Simulation summary

Au₈Ag₃ (C2/m) / RPBE (remark: +1.42 eV on another face) / RPBE adsorption energy difference ΔE_O − ΔE_OH: 1.17 eV
tetragonal diplatinum silicide, slab: large / RPBE (remark: +1.41 eV on another face) / RPBE adsorption energy difference ΔE_O − ΔE_OH: 0.92 eV